In3Al2N2As3 (R3m) (+2.4% biaxial strain in the (0001) plane) was studied in r²SCAN, where its out-of-plane strain ε⊥ for the (0001) orientation equals -1.382 %.
TiRuBr6 (#162) (biaxial ε∥ = +1%, (0001) plane) was studied in r2SCAN+rVV10, where its out-of-plane strain ε⊥ for the (0001) orientation equals -0.206 %.
InAl4N2P3 (#160) (biaxial ε∥ = +2%, (0001) plane) was studied in HSE06, where its out-of-plane strain ε⊥ for the (0001) orientation equals -1.117 %.
Cu2MoCl6 (#148) (biaxial ε∥ = +0.75%, (0001) plane) was studied in r2SCAN+D3(BJ), where its out-of-plane strain ε⊥ for the (0001) orientation equals -0.266 %.